crystal; case; functional; remark; result
Cl/Si0.5Ge0.5(100)-(2×1) at a coverage of one Cl on each dimer atom; "etch step (*Ge)SiCl3 → *GeCl + SiCl2(g) (SiCl2 leaving; once the site has reacted with 2 HCl), initial-state bond distances at the Si site: 2.03, 2.03 and 2.04 Å to Cl, 2.43 Å to Ge, with two of these bonds (2.03, 2.43 Å) breaking, surface cell of 1.22 nm²"; HSE06-D3(BJ)//r2SCAN+rVV10; "r2SCAN+rVV10 missed its lab check on barriers; includes the strain of a crowded layer; one random arrangement of the alloy"; forward barrier height ΔE‡ 2.01 eV
methylated a-SiO2 slab modeling SiOCH, bearing 2.8 Si-CH3 groups and 1.4 OH groups per nm²; reaction O-H* + SiH3Me → O-SiH2Me* + H2 (SiH3Me = methylsilane), 1.45 nm² surface unit cell; HSE06-D3(BJ)//r2SCAN+rVV10; "r2SCAN+rVV10 missed its lab check on barriers; one patch of a glass that a learned potential made; the slab may have a lower form"; "reaction barrier from the adsorbed state 1.69 eV; transition-state energy relative to the separated reactants 1.17 eV"
Si(111), with one H on each top Si atom; etch step (*Si)GeHCl2 + HF(g) → *SiH + GeHCl2F(g) (HF breaking the last Ge-Si back bond), 1.15 nm² cell; RPBE//r2SCAN+rVV10; r2SCAN+rVV10 missed its lab check on barriers; "activation energy Ea with respect to the adsorbed reactant state 2.03 eV; transition-state energy relative to the separated reactants 1.95 eV; reverse activation energy relative to the adsorbed products 2.17 eV"
otherwise H-passivated 4H-SiC(11-20); reaction Cl* + H* → HCl(g) (recombinative desorption) at two bonded surface atoms (Si-Cl and C-H), surface cell area 1.07 nm²; ωB97M-V//r2SCAN+rVV10; "r2SCAN+rVV10 missed its lab check on barriers; no saddle was found"; E_act 4.15 eV
amorphous Al2O3 with 7.2×10¹⁴ OH/cm²; "reaction O-[C4H12NSi]* + Hf(NMe2)4 → O-Hf(NMe2)3* + [C4H12NSi]NMe2 (Hf(NMe2)4 = tetrakis(dimethylamido)hafnium) at a full inhibitor layer of bis(dimethylamino)dimethylsilane (bound by SiMe2(NMe2)2 + H* → SiC4H12N* + C2H7N; 1.8 per nm²), less one molecule per cell,, 1.11 nm² surface unit cell"; optB88-vdW//r2SCAN+rVV10; "not checked against measurements; crowded by its periodic images; from a constrained structure, not a true saddle; one patch of a glass that a learned potential made; the slab has a lower form"; reaction barrier from the adsorbed state 1.68 eV
fluorinated monoclinic HfO2(-111), with 18.3 F per nm²; ligand transfer F* + B(CH3)3 → CH3* + BF(CH3)2, which hands CH3 to a top Hf atom (originally bonded to 5 F and 3 O), 1.31 nm² cell; RPBE//r2SCAN+rVV10; "r2SCAN+rVV10 missed its lab check on barriers; the starting site has a lower form; the surface is metastable, as it has a lower form"; "energy barrier from the adsorbed state 1.69 eV; transition-state energy relative to the separated reactants 1.98 eV; reverse activation energy from the adsorbed products 0.34 eV; overall energy barrier, desorption included (largest energy rise from any state to any later state) 1.98 eV"
amorphous MoO3 with 4.1 OH per nm² (a model of molybdenum's native oxide); reaction Ru(dmpd)2 → Ru(dmpd)* + dmpd* (Ru(dmpd)2 = bis(2,4-dimethylpentadienyl)ruthenium), 1.46 nm² cell; r2SCAN+rVV10; "this method missed its lab check on barriers; a structure isn't fully relaxed; from a constrained structure, not a true saddle; includes a surface proton's move; its electronic state is in doubt; one patch of a glass that a learned potential made"; reaction barrier from the adsorbed state 2.49 eV
bare cubic TaN(100), distorted; reaction Mo(CO)6 → Mo(CO)5* + CO*, 1.54 nm² surface unit cell; r2SCAN+rVV10; "this method missed its lab check on barriers; a structure isn't fully relaxed; the ideal slab's distortion is peculiar to this cell; the saddle may be that of another motion"; "reaction barrier from the adsorbed state 0.54 eV; transition-state energy relative to the separated reactants -3.07 eV"